Relaxed structures from a DFT study of Zr on Si's site at the Lomer edge dislocation in Si (Fd-3m)

They can include metastable forms and reference structures, such as a clean host or a free molecule. Learned potentials proposed many of the starting structures, and made any amorphous part.

The defect in the dipole's cell (Si559Zr), relaxed in r2SCAN:
560
Lattice="19.118 -19.3038 -1.9265 19.1181 19.3038 1.9234 0 0 15.3992" pbc="T T T"
Si 17.859 -10.219 -0.078
Si 19.197 -17.252 -0.002
Si 21.216 -15.874 -0.002
Si 17.392 -15.84 -0.004
Si 23.507 -11.796 0.031
Si 19.624 -11.746 0.006
Si 15.965 -11.618 -0.025
Si 12.156 -11.54 -0.007
Si 25.452 -10.387 0.006
Si 10.214 -10.289 -0.004
Si 14.086 -10.276 -0.014
Si 8.273 -6.476 -0.001
Si 12.113 -6.47 -0.002
Si 15.815 -6.306 -0.008
Si 23.359 -6.2 -0.009
Si 27.332 -6.043 -0.004
Si 31.266 -6.036 -0.003
Si 10.191 -5.241 -0.002
Si 6.488 -5.029 -0.001
Si 13.889 -5.018 0
Si 21.341 -4.83 0.019
Si 25.257 -4.753 -0.01
Si 33.33 -4.74 -0.003
Si 29.298 -4.575 -0.003
Si 8.997 -1.252 -0.001
Si 11.377 -1.243 0
Si 5.409 -0.772 0
Si 1.537 -0.714 0
Si 14.952 -0.741 0.002
Si 18.837 -0.701 0.001
Si 22.707 -0.677 -0.007
Si 35.901 -0.668 -0.003
Si 26.661 -0.544 -0.004
Si 31.96 -0.542 -0.003
Si 21.597 -10.441 0.058
Si 17.464 -4.705 0.055
Si 19.333 -6.088 0.241
Si 18.847 -18.596 1.923
Si 17.579 -14.487 1.924
Si 21.396 -14.507 1.926
Si 23.417 -13.18 1.946
Si 19.531 -13.116 1.925
Si 15.857 -12.958 1.897
Si 10.202 -9.012 1.924
Si 14.062 -9.004 1.92
Si 17.781 -8.995 1.921
Si 21.551 -8.966 1.924
Si 25.447 -8.942 1.924
Si 29.309 -8.927 1.922
Si 8.267 -7.751 1.924
Si 12.134 -7.747 1.923
Si 15.903 -7.614 1.922
Si 23.462 -7.581 1.929
Si 27.369 -7.486 1.923
Si 10.191 -3.996 1.924
Si 6.58 -3.729 1.924
Si 13.8 -3.714 1.925
Si 21.196 -3.439 1.933
Si 25.145 -3.349 1.918
Si 33.458 -3.342 1.922
Si 29.305 -3.112 1.921
Si 8.5 -2.485 1.924
Si 11.874 -2.477 1.925
Si 4.984 -2.105 1.925
Si 15.353 -2.047 1.948
Si 19.182 -2.041 1.928
Si 23.039 -2.025 1.921
Si 35.565 -2.021 1.921
Si 27.046 -1.901 1.918
Si 31.563 -1.893 1.921
Si 7.94 1.886 1.925
Si 12.438 1.904 1.926
Si 3.938 2.013 1.925
Si 16.445 2.029 1.925
Si 20.307 2.059 1.923
Si 24.102 2.095 1.919
Si 34.522 2.103 1.92
Si 27.629 2.48 1.92
Si 31.01 2.487 1.921
Si 10.189 3.112 1.925
Si 6.047 3.33 1.926
Si 14.338 3.347 1.925
Si 18.288 3.441 1.924
Si 22.118 3.462 1.922
Si 25.703 3.718 1.919
Si 32.934 3.736 1.918
Si 29.318 3.997 1.921
Si 8.264 7.476 1.925
Si 12.132 7.483 1.924
Si 16.038 7.572 1.923
Si 19.883 7.564 1.923
Si 23.621 7.624 1.922
Si 27.395 7.751 1.921
Si 10.195 8.924 1.925
Si 14.057 8.936 1.924
Si 17.957 8.957 1.924
Si 21.729 8.983 1.922
Si 25.467 9.009 1.922
Si 23.679 12.989 1.922
Si 16.106 13.136 1.924
Si 19.974 13.107 1.923
Si 18.109 14.495 1.923
Si 21.926 14.483 1.923
Si 19.617 -7.578 2.008
Si 17.327 -3.383 1.973
Si 19.195 -17.254 3.848
Si 21.214 -15.876 3.849
Si 17.387 -15.844 3.848
Si 15.896 -11.683 3.848
Si 19.625 -11.746 3.848
Si 23.47 -11.746 3.848
Si 12.134 -11.553 3.847
Si 21.55 -10.357 3.849
Si 25.446 -10.376 3.849
Si 10.199 -10.293 3.848
Si 14.057 -10.289 3.846
Si 17.781 -10.322 3.85
Si 8.275 -6.476 3.849
Si 12.118 -6.472 3.848
Si 15.824 -6.306 3.849
Si 23.392 -6.17 3.85
Si 27.345 -6.036 3.847
Si 31.271 -6.035 3.847
Si 10.195 -5.242 3.848
Si 6.49 -5.03 3.849
Si 13.896 -5.017 3.848
Si 25.282 -4.741 3.848
Si 33.333 -4.739 3.847
Si 29.308 -4.572 3.847
Si 8.997 -1.253 3.849
Si 11.377 -1.242 3.85
Si 5.409 -0.772 3.85
Si 1.537 -0.714 3.849
Si 22.712 -0.665 3.848
Si 35.9 -0.668 3.846
Si 26.662 -0.545 3.845
Si 31.96 -0.542 3.846
Si 3.602 0.661 3.85
Si 24.527 0.764 3.845
Si 34.096 0.769 3.845
Si 28.125 1.244 3.844
Si 30.509 1.251 3.845
Si 10.193 4.574 3.849
Si 14.217 4.744 3.849
Si 18.112 4.814 3.847
Si 21.933 4.819 3.847
Si 25.616 5.022 3.845
Si 33.043 5.049 3.835
Si 29.327 5.246 3.844
Si 12.155 6.037 3.849
Si 16.109 6.171 3.849
Si 19.979 6.198 3.848
Si 23.688 6.311 3.846
Si 27.401 6.473 3.844
Si 31.249 6.484 3.84
Si 17.955 10.348 3.849
Si 21.725 10.318 3.848
Si 25.461 10.292 3.847
Si 14.055 10.371 3.849
Si 16.035 11.734 3.849
Si 19.879 11.74 3.848
Si 23.615 11.677 3.847
Si 12.127 11.821 3.849
Si 22.115 15.839 3.848
Si 18.288 15.866 3.848
Si 20.306 17.247 3.848
Si 19.524 -6.189 3.886
Si 17.566 -4.803 3.853
Si 21.39 -4.811 3.857
Si 14.944 -0.73 3.866
Si 18.844 -0.697 3.852
Si 7.544 0.538 3.85
Si 12.817 0.562 3.857
Si 16.774 0.678 3.851
Si 20.653 0.72 3.851
Si 6.186 4.711 3.862
Si 8.232 6.03 3.851
Si 18.845 -18.596 5.773
Si 17.578 -14.49 5.773
Si 21.392 -14.504 5.773
Si 19.53 -13.113 5.773
Si 23.395 -13.146 5.772
Si 15.827 -12.995 5.774
Si 10.199 -9.013 5.774
Si 14.055 -9.008 5.773
Si 17.782 -8.985 5.773
Si 21.551 -8.963 5.773
Si 25.447 -8.939 5.772
Si 29.309 -8.926 5.772
Si 8.265 -7.75 5.774
Si 12.13 -7.746 5.773
Si 15.896 -7.618 5.773
Si 19.626 -7.568 5.773
Si 23.466 -7.576 5.772
Si 27.371 -7.484 5.772
Si 10.194 -3.997 5.773
Si 6.58 -3.731 5.774
Si 13.801 -3.717 5.773
Si 17.377 -3.446 5.773
Si 21.21 -3.425 5.773
Si 25.158 -3.339 5.772
Si 33.459 -3.341 5.772
Si 29.309 -3.109 5.772
Si 8.502 -2.488 5.772
Si 11.877 -2.476 5.774
Si 4.985 -2.106 5.774
Si 15.386 -2.082 5.773
Si 19.19 -2.045 5.773
Si 23.053 -2.015 5.773
Si 35.565 -2.02 5.772
Si 27.055 -1.893 5.773
Si 31.564 -1.891 5.772
Si 7.943 1.881 5.779
Si 12.428 1.914 5.774
Si 3.937 2.012 5.776
Si 16.448 2.033 5.774
Si 20.306 2.066 5.773
Si 24.105 2.098 5.772
Si 34.518 2.101 5.771
Si 27.63 2.479 5.77
Si 31.011 2.489 5.766
Si 10.186 3.116 5.775
Si 6.051 3.321 5.783
Si 14.336 3.348 5.774
Si 18.289 3.447 5.773
Si 22.121 3.465 5.773
Si 25.705 3.72 5.771
Si 32.935 3.738 5.76
Si 29.318 3.998 5.769
Si 8.256 7.48 5.774
Si 12.128 7.485 5.774
Si 16.036 7.572 5.774
Si 19.88 7.564 5.773
Si 23.616 7.622 5.772
Si 27.385 7.745 5.772
Si 10.191 8.927 5.774
Si 14.055 8.936 5.774
Si 17.955 8.957 5.774
Si 21.726 8.983 5.773
Si 25.461 9.008 5.772
Si 23.68 12.989 5.772
Si 16.108 13.137 5.774
Si 19.974 13.107 5.773
Si 18.11 14.496 5.773
Si 21.927 14.483 5.773
Si 19.195 -17.253 7.698
Si 21.214 -15.876 7.696
Si 17.387 -15.844 7.698
Si 15.896 -11.683 7.699
Si 19.625 -11.746 7.697
Si 23.47 -11.746 7.696
Si 12.134 -11.553 7.699
Si 21.551 -10.357 7.695
Si 25.446 -10.376 7.696
Si 10.2 -10.292 7.699
Si 14.057 -10.289 7.701
Si 17.781 -10.323 7.697
Si 8.275 -6.476 7.699
Si 12.118 -6.472 7.699
Si 15.823 -6.306 7.698
Si 19.524 -6.189 7.66
Si 23.392 -6.17 7.695
Si 27.346 -6.035 7.697
Si 31.271 -6.034 7.697
Si 10.195 -5.241 7.699
Si 6.49 -5.03 7.699
Si 13.896 -5.017 7.699
Si 17.566 -4.803 7.693
Si 21.39 -4.811 7.689
Si 25.282 -4.741 7.697
Si 33.333 -4.739 7.697
Si 29.308 -4.571 7.697
Si 8.999 -1.26 7.698
Si 11.378 -1.244 7.699
Si 5.409 -0.774 7.699
Si 1.536 -0.714 7.699
Si 14.944 -0.73 7.68
Si 18.845 -0.697 7.694
Si 22.714 -0.663 7.697
Si 35.899 -0.667 7.697
Si 26.666 -0.542 7.7
Si 31.958 -0.541 7.697
Si 7.549 0.529 7.699
Si 12.817 0.562 7.691
Si 3.601 0.658 7.699
Si 16.774 0.678 7.695
Si 20.654 0.721 7.695
Si 24.529 0.765 7.7
Si 34.092 0.769 7.697
Si 28.13 1.249 7.699
Si 30.515 1.26 7.698
Si 10.189 4.575 7.7
Si 6.171 4.731 7.699
Si 14.215 4.745 7.699
Si 18.111 4.813 7.699
Si 21.93 4.819 7.699
Si 25.611 5.019 7.699
Si 33.019 5.023 7.697
Si 29.318 5.241 7.697
Si 8.228 6.034 7.699
Si 12.152 6.038 7.699
Si 16.108 6.171 7.699
Si 19.977 6.198 7.699
Si 23.685 6.31 7.698
Si 27.395 6.47 7.698
Si 31.239 6.476 7.697
Si 17.954 10.347 7.699
Si 21.724 10.318 7.698
Si 25.459 10.291 7.697
Si 14.055 10.371 7.699
Si 16.035 11.734 7.699
Si 19.879 11.74 7.698
Si 23.614 11.677 7.697
Si 12.128 11.821 7.699
Si 22.115 15.839 7.698
Si 18.288 15.866 7.698
Si 20.306 17.246 7.698
Si 19.617 -7.578 9.539
Si 18.847 -18.596 9.624
Si 17.579 -14.487 9.622
Si 21.396 -14.507 9.62
Si 23.417 -13.18 9.599
Si 19.531 -13.116 9.62
Si 15.857 -12.957 9.65
Si 10.202 -9.011 9.624
Si 14.062 -9.004 9.627
Si 17.781 -8.995 9.625
Si 21.551 -8.966 9.621
Si 25.447 -8.941 9.621
Si 29.309 -8.927 9.622
Si 8.267 -7.75 9.625
Si 12.134 -7.746 9.625
Si 15.903 -7.614 9.625
Si 23.462 -7.581 9.616
Si 27.369 -7.486 9.621
Si 10.192 -3.998 9.625
Si 6.579 -3.731 9.624
Si 13.801 -3.714 9.623
Si 17.327 -3.384 9.573
Si 21.197 -3.438 9.611
Si 25.146 -3.349 9.625
Si 33.457 -3.341 9.622
Si 29.305 -3.111 9.623
Si 8.501 -2.488 9.624
Si 11.875 -2.478 9.623
Si 4.984 -2.106 9.624
Si 15.354 -2.047 9.598
Si 19.182 -2.041 9.618
Si 23.04 -2.024 9.623
Si 35.565 -2.02 9.622
Si 27.047 -1.899 9.626
Si 31.562 -1.892 9.623
Si 7.944 1.88 9.618
Si 12.438 1.904 9.622
Si 3.937 2.012 9.622
Si 16.445 2.029 9.622
Si 20.307 2.059 9.623
Si 24.103 2.096 9.627
Si 34.518 2.101 9.622
Si 27.631 2.482 9.625
Si 31.011 2.49 9.629
Si 10.19 3.111 9.622
Si 6.051 3.321 9.614
Si 14.338 3.347 9.623
Si 18.289 3.441 9.623
Si 22.119 3.462 9.624
Si 25.704 3.719 9.626
Si 32.935 3.738 9.634
Si 29.319 4 9.626
Si 8.256 7.481 9.623
Si 12.129 7.485 9.624
Si 16.036 7.572 9.624
Si 19.88 7.564 9.624
Si 23.616 7.623 9.623
Si 27.386 7.746 9.623
Si 10.191 8.927 9.623
Si 14.055 8.936 9.624
Si 17.955 8.957 9.624
Si 21.726 8.983 9.623
Si 25.461 9.008 9.623
Si 23.68 12.989 9.622
Si 16.108 13.137 9.624
Si 19.974 13.107 9.623
Si 18.11 14.496 9.623
Si 21.927 14.483 9.623
Si 19.336 -6.088 11.306
Si 19.197 -17.252 11.548
Si 21.216 -15.874 11.547
Si 17.392 -15.84 11.549
Si 23.507 -11.795 11.513
Si 19.624 -11.746 11.539
Si 21.597 -10.44 11.486
Si 25.452 -10.388 11.538
Si 8.273 -6.476 11.55
Si 12.114 -6.471 11.55
Si 27.332 -6.042 11.548
Si 31.266 -6.036 11.547
Si 6.488 -5.03 11.55
Si 13.89 -5.018 11.548
Si 21.341 -4.829 11.525
Si 17.464 -4.706 11.491
Si 33.33 -4.74 11.547
Si 29.298 -4.575 11.548
Si 8.997 -1.252 11.548
Si 11.377 -1.244 11.548
Si 5.409 -0.772 11.549
Si 1.537 -0.714 11.549
Si 14.952 -0.741 11.544
Si 18.837 -0.701 11.545
Si 35.9 -0.668 11.547
Si 26.66 -0.544 11.549
Si 31.959 -0.542 11.548
Si 7.544 0.538 11.547
Si 12.823 0.556 11.547
Si 3.602 0.661 11.548
Si 16.773 0.676 11.547
Si 20.65 0.713 11.548
Si 34.095 0.769 11.548
Si 28.124 1.244 11.548
Si 30.508 1.251 11.55
Si 10.194 4.571 11.547
Si 6.186 4.711 11.535
Si 14.217 4.743 11.548
Si 18.112 4.811 11.548
Si 21.932 4.819 11.549
Si 25.616 5.024 11.549
Si 8.234 6.028 11.545
Si 12.155 6.036 11.548
Si 16.11 6.17 11.548
Si 19.978 6.197 11.548
Si 23.687 6.31 11.548
Si 27.402 6.474 11.55
Si 17.954 10.348 11.549
Si 21.725 10.319 11.548
Si 25.461 10.292 11.548
Si 14.055 10.371 11.549
Si 16.035 11.734 11.549
Si 19.879 11.74 11.548
Si 23.615 11.677 11.548
Si 12.127 11.821 11.548
Si 22.114 15.839 11.548
Si 18.287 15.866 11.548
Si 20.305 17.246 11.548
Si 15.965 -11.617 11.572
Si 12.156 -11.54 11.555
Si 10.214 -10.288 11.552
Si 14.086 -10.275 11.561
Si 17.859 -10.219 11.625
Si 15.816 -6.307 11.555
Si 23.359 -6.199 11.552
Si 10.191 -5.242 11.55
Si 25.257 -4.753 11.554
Si 22.707 -0.677 11.552
Si 24.521 0.757 11.552
Si 33.044 5.049 11.559
Si 29.328 5.248 11.551
Si 31.25 6.485 11.554
Si 18.847 -18.596 13.473
Si 17.585 -14.48 13.472
Si 21.396 -14.505 13.472
Si 23.403 -13.155 13.472
Si 19.54 -13.107 13.472
Si 15.851 -12.963 13.473
Si 21.64 -9.225 13.472
Si 10.236 -9.003 13.474
Si 14.15 -8.97 13.473
Si 25.455 -8.961 13.471
Si 29.311 -8.932 13.472
Si 18.143 -8.729 13.473
Si 8.288 -7.752 13.474
Si 12.185 -7.745 13.474
Si 16.049 -7.616 13.473
Si 23.452 -7.64 13.471
Si 27.369 -7.493 13.472
Zr 20.334 -6.997 13.474
Si 10.189 -3.995 13.474
Si 6.579 -3.728 13.474
Si 13.797 -3.717 13.473
Si 21.17 -3.461 13.472
Si 17.351 -3.422 13.472
Si 25.145 -3.349 13.472
Si 33.457 -3.342 13.472
Si 29.302 -3.113 13.472
Si 8.499 -2.483 13.473
Si 11.874 -2.476 13.474
Si 4.984 -2.104 13.474
Si 15.369 -2.07 13.473
Si 19.176 -2.044 13.473
Si 23.031 -2.047 13.472
Si 35.565 -2.021 13.472
Si 27.045 -1.899 13.472
Si 31.562 -1.893 13.472
Si 7.94 1.886 13.473
Si 12.438 1.903 13.473
Si 3.938 2.013 13.473
Si 16.446 2.028 13.473
Si 20.306 2.058 13.473
Si 24.103 2.098 13.473
Si 34.522 2.103 13.472
Si 27.629 2.481 13.472
Si 31.01 2.487 13.474
Si 10.19 3.112 13.473
Si 6.047 3.33 13.471
Si 14.338 3.346 13.473
Si 18.289 3.441 13.473
Si 22.117 3.462 13.473
Si 25.704 3.72 13.473
Si 32.934 3.736 13.476
Si 29.318 3.997 13.473
Si 8.264 7.475 13.472
Si 12.132 7.483 13.473
Si 16.038 7.571 13.473
Si 19.882 7.564 13.473
Si 23.621 7.624 13.473
Si 27.396 7.752 13.474
Si 10.196 8.924 13.472
Si 14.057 8.935 13.473
Si 17.957 8.957 13.473
Si 21.729 8.983 13.473
Si 25.467 9.009 13.473
Si 23.679 12.989 13.473
Si 16.106 13.137 13.473
Si 19.973 13.107 13.473
Si 18.108 14.496 13.473
Si 21.926 14.483 13.473
Si 7.544 0.537 15.399
Si 12.823 0.556 15.399
Si 3.602 0.662 15.399
Si 16.773 0.676 15.398
Si 20.65 0.713 15.397
Si 24.521 0.757 15.393
Si 34.096 0.769 15.396
Si 28.125 1.244 15.396
Si 30.509 1.251 15.397
Si 10.193 4.571 15.398
Si 6.175 4.726 15.398
Si 14.217 4.743 15.398
Si 18.112 4.811 15.398
Si 21.931 4.819 15.397
Si 25.615 5.024 15.396
Si 33.04 5.045 15.396
Si 29.325 5.245 15.397
Si 8.232 6.03 15.398
Si 12.155 6.036 15.398
Si 16.109 6.169 15.398
Si 19.978 6.197 15.398
Si 23.686 6.31 15.397
Si 27.4 6.473 15.397
Si 31.247 6.481 15.396
Si 17.957 10.348 15.398
Si 21.731 10.319 15.397
Si 25.475 10.294 15.397
Si 14.056 10.37 15.398
Si 16.037 11.734 15.398
Si 19.883 11.739 15.398
Si 23.624 11.676 15.397
Si 12.127 11.82 15.398
Si 22.114 15.84 15.398
Si 18.287 15.866 15.398
Si 20.305 17.247 15.398
